1. Si(111):H (1 H per top Si) + 3.5 HCl/nm², recoil ejection of SiCl3 from the surface, SiCl₃ group with 1 Si–Si back-bond and its Si at 1.10 Å below the outermost atom, launched as a whole along the outward normal, 1.15 nm² surface cell, T = 0 K: PBEsol on r2SCAN geometries (remark: the same calculation in r2SCAN missed its lab check on differences between elements' cohesive energies) frozen-fragment dissociation energy for loss of neutral SiCl₃ 2.90 eV